DFT results

[PET-OMat-S (machine-learned potential)] BaLa3In2 (Pmc2_1, no. 26), Sn_In defect (10-fold site), site fraction 1/8: substitution energy = -0.70 eV